{"formula": "Ni adatom at a close-packed Ta(110) step", "xc": "RPBE", "remark": "the same calculation in r2SCAN+rVV10 missed its lab check on metal adatoms", "adsorption energy at the step's foot, from the free atom (negative if bound) [eV]": -4.872}
{"formula": "clean Ge(001)-2×1", "case": "reaction Pb (adatom) + Ge (top layer) → Pb (top layer) + Ge (adatom) (an adatom's exchange into the top layer), 2.56 nm² cell", "xc": "r2SCAN+rVV10", "remark": "not checked against measurements", "reaction energy [eV]": 0.23}
{"formula": "In atom inserted into amorphous W39Si23N38", "case": "atom relaxed after insertion at the largest voids, unweighted mean over sites", "xc": "r²SCAN", "remark": "this method missed its lab check; a learned potential made the glass; other atoms move most in some hops; single hops understate the barrier to diffusion", "barrier of the easiest single hop [eV]": 2.59, "solution energy at the easiest hop's saddle (against bulk In) [eV]": 3.36}
{"formula": "amorphous In-Ga-Zn-O (In:Ga:Zn = 1:3:2)", "case": "O atom (neighbours Ga at 1.82 Å (which has 4 O), Ga at 1.89 Å (5 O), Zn at 1.97 Å (5 O)), pristine structure from quench run 6, 1 eV line broadening, absolute energy scale set by the measured peak of ZnO", "xc": "r2SCAN with a full core hole", "remark": "such values missed their lab check; a learned potential made the glass", "onset of the O K-edge absorption (where the cross-section reaches 0.25 Mb) [eV]": 532.39, "centroid of the O K-edge absorption (over 528 to 548 eV) [eV]": 539.18, "peak energy of the O K-edge absorption (1st of 3 peaks) [eV]": 534.6, "peak energy of the O K-edge absorption (2nd of 3 peaks) [eV]": 539.4, "peak energy of the O K-edge absorption (3rd of 3 peaks) [eV]": 542.9}
{"formula": "gaseous InCl2(NH2)", "case": "name: amidodichloroindium", "xc": "binary-encounter-Bethe (BEB) theory on Hartree-Fock orbitals with an ωB97M-V threshold", "remark": "this method missed its lab check", "peak total electron-impact ionization cross section [Å²]": 12.1}
{"formula": "diffusion of the Cu vacancy along the coincidence interface of Al-terminated θ-CuAl2(001) with N-terminated WC-type TaN(0001)", "case": "surface cell ratio 3:15, misorientation 15°, ε1 = 0.1% and ε2 = -3.7% in TaN", "xc": "GGA-PBEsol", "remark": "the same calculation in r2SCAN missed its lab check; an idealized interface", "segregation energy from the same defect in bulk CuAl2 (negative if bound) [eV]": -0.66}
{"formula": "fluorite CaF2", "case": "vacant calcium site, net magnetization 0 μB (q = 0), 1 μB (q = -1)", "xc": "HISS", "mass-weighted displacement ΔQ between the charge states (0/-1) [amu^½ Å]": 7.07, "largest displacement of an atom between the charge states (0/-1) [Å]": 1.14}
{"formula": "bond scission in a free Cr(CO)4(PH3) molecule to form Cr(CO)4 and PH3", "xc": "ωB97M-V//ωB97X-D3(BJ)", "remark": "not checked against measurements", "bond dissociation energy at 0 K [eV]": 1.27}
{"formula": "gas-phase dissociative electron attachment e⁻ + Te(NHMe)(NEtMe) → Te(NHMe) + NEtMe⁻", "xc": "ωB97M-V//ωB97X-D3(BJ)", "remark": "not checked against measurements", "thermochemical threshold energy at 0 K [eV]": 1.19}
{"formula": "conversion of adsorbed Rh(cod) and adsorbed O into adsorbed Rh and adsorbed cyclo[CH(O)CH2CH2CHCHCH2CH2CH] on rhodium(100)", "case": "cod: 1,5-cyclooctadiene", "xc": "r2SCAN+rVV10//rev-vdW-DF2", "remark": "the same calculation in rev-vdW-DF2 missed its lab check; the saddle is only one stage's, and another may be higher; DFT didn't follow the whole path", "activation barrier from the separately adsorbed reactants [eV]": 1.97}
{"formula": "ZnSnO3 (amorphous)", "case": "reaction Zn-O + H2O → Zn-OH + H-O of one molecule with one Zn-O bond, at one representative 1.99 Å Zn–O bond, attacked Zn coordinated by 4 O, leaving O by 4 Zn at 90°, 109° and 113° to that bond", "xc": "PBE0-D3(BJ) on r2SCAN+rVV10 geometries", "remark": "barely checked against measurements; a learned potential made the glass; other bonds change too; probably about 0.2 eV too low, to judge by coupled cluster on molecules; the search is unsure in glasses with a metal; the energy may include a settling of the glass", "transition-state energy (relative to the free gas and the empty glass) [eV]": 1.71}
{"formula": "otherwise clean Ge(001)-2×1, strained by −3.0% in its plane", "case": "reaction SiH3* → SiH2* + H* (decomposition of an adsorbed fragment; the group's H moves to a surface Ge atom that is three or more bonds from its site, and its Si atom bonds to a surface Ge atom that is two bonds from its site) at the two atoms of one dimer (Ge-SiH3 and Ge-H), 2.41 nm² cell", "xc": "HSE06-D3(BJ)//r2SCAN+rVV10", "remark": "r2SCAN+rVV10 missed its lab check on barriers; a lower path may exist; a state with two lone dangling bonds may have a lower, spin-polarized form", "activation barrier [eV]": 1.61, "reverse barrier [eV]": 1.34}
{"formula": "protonolysis reaction Hf(CH3O)2Cl2(g) + CH3OH(g) → Hf(CH3O)3Cl(g) + HCl(g)", "xc": "transition-state theory with Eckart tunneling on PBE0-D3(BJ)//ωB97X-D3(BJ)", "remark": "the same calculation in ωB97M-V missed its lab check on rates", "log10 of the rate constant in cm³ molecule⁻¹ s⁻¹ (100 °C, high-pressure limit)": -16.4, "log10 of the rate constant in cm³ molecule⁻¹ s⁻¹ (200 °C, high-pressure limit)": -16.0, "log10 of the rate constant in cm³ molecule⁻¹ s⁻¹ (300 °C, high-pressure limit)": -15.7, "log10 of the rate constant in cm³ molecule⁻¹ s⁻¹ (400 °C, high-pressure limit)": -15.5}
{"formula": "an adatom of Al on free-standing monolayer 1T-SnS2", "xc": "rev-vdW-DF2", "remark": "the adatom has sunk in, nearly as a split interstitial; such values missed their lab check", "transition level above valence band (+2/+1) [eV]": -0.43, "transition level below conduction band (+2/+1) [eV]": 1.91, "transition level relative to the vacuum level (+2/+1) [eV]": -7.37}
{"formula": "the reaction HCOOH* → HCO* + OH* on Ir(211) precovered with 1.6 (EtCp) per nm²", "case": "1.82 nm² cell", "xc": "harmonic transition-state theory on rev-vdW-DF2", "remark": "this method missed its lab check on clean surfaces' barriers; any barrier to entering the layer is left out", "log10 of the reaction probability per collision from the gas (300 °C, if the layer doesn't block it)": -0.1}
{"formula": "transition state for diffusion of B into the Si/Ti-terminated C54-TiSi2(131) surface", "case": "axes a < b < c, 1.4 B atoms/nm², between its most stable site on the surface and that up to 2.15 Å deep", "xc": "rev-vdW-DF2", "remark": "the saddle leads to a state with a displaced host atom", "height of B above the clean surface's top atoms [Å]": -1.23, "distance from B to the nearest Si [Å]": 2.02, "distance from B to the nearest Ti [Å]": 2.31, "Bader charge of B [e]": -1.51}
{"formula": "adsorbed Ru(CO)5 splitting into adsorbed Ru(CO)4 and adsorbed CO on the Al-terminated (100) facet of RuAl, precovered with 5.0 C2H5 nm⁻²", "case": "lateral cell area: 1.61 nm²", "xc": "optB88-vdW//rev-vdW-DF2", "remark": "the same calculation in rev-vdW-DF2 missed its lab check on clean surfaces' barriers", "activation barrier from the adsorbed reactant [eV]": 1.22, "energy of the transition state relative to the gas-phase reactant [eV]": 0.47, "energy of the transition state less that on the clean surface, both relative to the gas [eV]": 2.49}
{"formula": "decomposition of HCOOH* to HCOO* + H* on the (10-15) surface of ruthenium precovered with ethylbenzene at 1.8 molecules per square nanometer", "case": "1.69 nm² cell, PhEt: ethylbenzene", "xc": "RPBE//rev-vdW-DF2", "remark": "not checked against measurements; an adsorbed state may be short-lived", "reaction energy (each species adsorbed separately) [eV]": -1.78}
{"formula": "beta-MoSi2", "sg": "No. 180", "case": "interstitial palladium atom", "xc": "r2SCAN with HSE06 band edges", "remark": "a lower state may be missing; this method missed its lab check", "only stable charge [e]": 0.00}
{"formula": "adsorbed Co monomer on Si(100)-(2×1) with one H at each end of every surface dimer", "xc": "transition-state theory on rev-vdW-DF2 with r2SCAN+rVV10's prefactor", "remark": "the same calculation in r2SCAN+rVV10 missed its lab check on barriers; it lies within the top layers, so is no ordinary adatom; the saddle lies beneath the surface", "rate per path of hopping in the easiest direction (25 °C) [s⁻¹]": 5.8e-05, "rate per path of hopping in the easiest direction (100 °C) [s⁻¹]": 0.16, "rate per path of hopping in the easiest direction (250 °C) [s⁻¹]": 1300, "rate per path of hopping in the easiest direction (400 °C) [s⁻¹]": 190000}
{"formula": "amorphous HfO2 with 6.7 OH groups/nm²", "case": "surface Hf atom (bonded to 6 O, and to F of the adsorbate; 3.1 Å below the adsorbate-free surface's top heavy atom) beside reacted CF2 (turned into CHF2 (with H from the slab, on Hf and O)), at a coverage of 0.84/nm²", "xc": "HSE06 ΔSCF on r2SCAN+rVV10 geometries", "remark": "its lab check passed, but had no case like this; one small patch, and a learned potential made the glass; its calibration, in a metal, may not carry over; other products may be lower; less sure for a transition metal in a compound", "core-level Hf 4f7/2 binding energy (from the vacuum level of the adsorbate-free surface, calibrated to one measured line) [eV]": 21.16}
{"formula": "cubic diamond (C)", "case": "defect pair of substitutional nitrogen and substitutional magnesium, defect charge 0, Cs symmetry, near-C3v geometry", "xc": "PBEsol at r2SCAN's lattice", "mean distance from N to 3 C neighbours (for the defect's N) [Å]": 1.480}
{"formula": "4H-SiC", "case": "defect pair of an interstitial nitrogen atom and substitutional sulfur on the carbon site, C(h) site, total magnetization 1 μ_B (q = 0) and 0 μ_B (q = -1), metastable structure at q = 0", "xc": "HSE", "remark": "one charge is never the lowest (negative U); such energies were too low in their lab check", "vertical emission energy if radiative (electron capture at charge 0) [eV]": 0.96, "vertical photoionization energy (electron release from charge -1) [eV]": 2.18, "vertical emission energy if radiative (hole capture at charge -1) [eV]": 0.96, "vertical photoionization energy (hole release from charge 0) [eV]": 2.19}
{"formula": "the reaction Zr(CH3O)(MeCp)2(CH3)* + H* → Zr(CH3O)(MeCp)2* + CH4* on Si-terminated ZrSi2(021) (axes c < a < b)", "xc": "RPBE//rev-vdW-DF2", "remark": "this method puts whole depositions too far uphill", "reaction energy (each species adsorbed separately) [eV]": -0.14}